Calculated properties

Crystal	Case	Method	Remark	Result
amorphous In-Ga oxide (In:Ga = 1:5)	O atom (bonded to 3 Ga; 3.70 Å from the defect) at interstitial H (charge -1; as H on metal; nearest metals Ga at 1.5 Å, In at 2.2 Å, Ga at 2.7 Å, Ga at 3.1 Å and Ga at 3.2 Å)	LAK on r²SCAN geometries	such values missed their lab check; a learned potential made the glass; usually not the lowest form at this charge	¹⁷O C_Q 5.06 MHz
amorphous Ga-Zn-O with Ga:Zn = 2:1	O atom (bonded to 3 Ga; 3.48 Å from the defect) at an O vacancy (charge 0; the missing O was bonded to 3 Ga; nearest metals Ga at 1.4 Å, Ga at 1.9 Å, Ga at 2.7 Å, Zn at 3.2 Å and Ga at 3.5 Å)	HSE06 on r²SCAN geometries	such values missed their lab check; a learned potential made the glass; the sign means little, as η is near 1	¹⁷O C_Q 5.37 MHz
amorphous In-Zn-O with In:Zn = 2:1	O atom (bonded to 1 In and 2 Zn; to 2 In and 2 Zn without the defect; 3.48 Å from the defect) at an O vacancy (charge 0; the missing O was bonded to 3 In and 1 Zn; nearest metals In at 1.6 Å, Zn at 1.8 Å, In at 2.0 Å, In at 2.9 Å and In at 3.7 Å)	r²SCAN	such values missed their lab check; a learned potential made the glass; includes a lasting rearrangement of the glass	¹⁷O C_Q 3.59 MHz; η$_{Q}$ 0.64
amorphous In-Ga-O with In:Ga = 2:1	O atom (bonded to 3 In and 1 Ga; to 2 In and 1 Ga without the defect; 3.33 Å from the defect) at an O vacancy holding one H (charge -1; as H on metal; the missing O was bonded to 3 In and 1 Ga; nearest metals In at 1.9 Å, Ga at 2.1 Å, In at 2.1 Å, In at 2.6 Å and In at 3.3 Å)	HSE06 on r²SCAN geometries	such values missed their lab check; a learned potential made the glass; the structure isn't a minimum in HSE06; it may ionize in a larger cell; metals trap two of the electrons, and in HSE06 such forms are almost never as stable as charge +1	¹⁷O C_Q 3.84 MHz
amorphous In-Ga-Zn oxide (In:Ga:Zn = 2:1:3)	O atom (bonded to 1 Ga and 2 Zn at 1.86 to 1.92 Å), defect-free, quenched sample 3	r²SCAN	such values missed their lab check; a learned potential made the glass	¹⁷O C_Q 4.27 MHz; η$_{Q}$ 0.25
In-Ga-Zn oxide (amorphous, 2:3:1 metal atomic ratio)	O atom (bonded to 1 Ga and 3 Zn at 1.88 to 2.07 Å), defect-free, quenched sample 5	HSE06 on r²SCAN geometries	such values missed their lab check; a learned potential made the glass	¹⁷O C_Q -2.15 MHz
amorphous Ga-Zn oxide (Ga:Zn = 5:1)	O atom (bonded to 3 Ga; 3.87 Å from the defect) at an O vacancy with one H 4.0 Å away (charge +1; as H on metal; the missing O was bonded to 3 Ga; the metals nearest to the vacant site are Ga at 1.7 Å, Ga at 2.1 Å, Ga at 2.4 Å, Ga at 3.0 Å and Ga at 3.4 Å)	HSE06 on r²SCAN geometries	such values missed their lab check; a learned potential made the glass; includes a lasting rearrangement of the glass	¹⁷O C_Q 5.04 MHz